Within r2SCAN, Ta_i in InAl3P4 (P-43m, No. 215) (an ordered alloy) is found to have a closest tantalum–phosphorus distance, charge state +4 of 2.34 Å, a closest tantalum–aluminum distance, charge state +2 of 2.63 Å, a closest tantalum–aluminum distance, charge state +1 of 2.58 Å, a closest tantalum–aluminum distance, charge state 0 of 2.58 Å and a closest tantalum–aluminum distance, charge state -1 of 2.55 Å.